Simulation summary

elementary step BH$_3$* → BH$_2$* + H* on Cl-covered Ru(0001) with 5.9 preadsorbed Cl atoms per nm², surface cell area 1.02 nm²
functional: RPBE//rev-vdW-DF2
remark: any barrier to entering the layer is left out
energy of the transition state relative to the gas-phase reactant: -1.30 eV

Si dangling bond with two Ge back bonds and one O back bond near the interface between a HfO$_2$/SiO$_2$ stack and Si$_{0.75}$Ge$_{0.25}$(001) strained to the Si lattice constant, 0.4 Å into the Si0.75Ge0.25 from interface 4, the lower (001) face of Si0.75Ge0.25 against SiO2, total charge 0, reaction: Si-H + H′2 → Si-H′ + HH′
functional: r²SCAN + transition-state theory with a kT/h prefactor
remark: one path at one site in one model; the same calculation in HSE06 missed its lab check
log10 of the zero-point-corrected reverse rate per second (at 125 °C): -16.3
log10 of the zero-point-corrected reverse rate per second (at 400 °C): -4.2